Calculated properties

At the r²SCAN level, a Ga atom (neighbours O at 1.81, 1.85, 1.89 and 1.90 Å; nearest metal Ga at 2.91 Å; 4.27 Å from the defect) at an O vacancy (charge +1; the missing O was bonded to 3 Ga; nearest metals Ga at 1.8 Å, Ga at 1.9 Å, Ga at 2.6 Å, Ga at 3.1 Å and Ga at 3.5 Å) in amorphous Ga2O3 (remark: not checked against measurements; a learned potential made the glass; this method's Ga and In couplings were 30 to 70% too small in two measured radicals; the isotropic part lacks core polarization; this form is never the stable one in HSE06) shows an isotropic average Tr(A)/3 of the ⁶⁹Ga hyperfine tensor of 116 MHz, a ⁶⁹Ga hyperfine tensor principal component with the smallest absolute value of 111 MHz, an intermediate-magnitude principal value of the ⁶⁹Ga hyperfine tensor of 112 MHz and a principal ⁶⁹Ga HFCC (largest in magnitude) of 126 MHz.